Computed values

When a scandium interstitial defect in diamond cubic silicon (charge +2, spin 1/2, about C3v symmetry, nucleus: Si with 4 Si at 2.33 to 2.35 Å, 4.82 Å from the atom with the most spin) is calculated with r²SCAN on HSE06 geometries, the net spin on the atom (in its Voronoi cell) is 0.001 electrons.
We ran PBEsol on HSE06 geometries on platinum at the silicon position in β-silicon nitride (charge -3, spin 1/2, about C1 symmetry, nucleus: Si with 4 N at 1.70 to 1.76 Å, 2.84 Å from the atom with the most spin) and found that its net spin on the atom (in its Voronoi cell) is 0.019 electrons.
When a hydrogen interstitial defect next to a fluorine interstitial defect in monoclinic hafnia (P21/c, #14) (charge +1, spin 1/2, about C1 symmetry, nucleus: Hf with 7 O at 2.05 to 2.24 Å, 3.06 Å from the atom with the most spin) is calculated with DD-PBE0 on HSE06 geometries, the net spin on the atom (in its Voronoi cell) is -0.006 electrons.
We ran HSE06 on a carbon vacancy defect next to oxygen at the carbon position in β-silicon carbide (3C polytype, charge +1, spin 1/2, about Cs symmetry, nucleus: Si with 2 C at 2.02 Å and 3 Si at 2.35 to 2.63 Å, 2.63 Å from the atom with the most spin) and found that its net spin on the atom (in its Voronoi cell) is 0.101 electrons, its net s spin on the atom (in its PAW sphere) is -0.010 electrons and its net d spin on the atom (in its PAW sphere) is 0.030 electrons.
When Se on O's site in α-quartz SiO2 (P3221) (charge +1, spin 1/2, about C1 symmetry, nucleus: Se with 2 Si at 2.28 to 2.30 Å, part of the defect and with the most spin) is calculated with DD-PBE0 on HSE06 geometries, the net spin on the atom (in its Voronoi cell) is 0.847 electrons.